{"compound": "monoclinic HfO2", "space_group": "P21/c", "system": "Sn on Hf's site next to interstitial Cu, charge +2, spin 1/2, about C1 symmetry, nucleus: O with 1 Cu at 1.91 Å and 3 Hf at 2.15 to 2.21 Å, 1.91 Å from the atom with the most spin", "method": "DD-PBE0 on HSE06 geometries", "isotropic ¹⁷O hyperfine coupling a [MHz]": -38.9, "axial ¹⁷O hyperfine coupling b (A∥ = a + 2b) [MHz]": -16.8, "quadrupole coupling eQVzz/h of ¹⁷O [MHz]": -3.31, "net spin on the atom (in its Voronoi cell) [electrons]": 0.093}